Computed values

NpO<sub>2</sub>F<sub>2</sub> [R-3m], nanosheet, 3-layer stack | rVV10+SOC | conduction band minimum below the vacuum level 7.4 eV
InSb [P3m1], S substituting for Sb, 1 in 18 | r²SCAN+SOC (remark: doubtful: it includes the strain energy of another functional's geometry) | ΔE<sub>sub</sub> -0.2 eV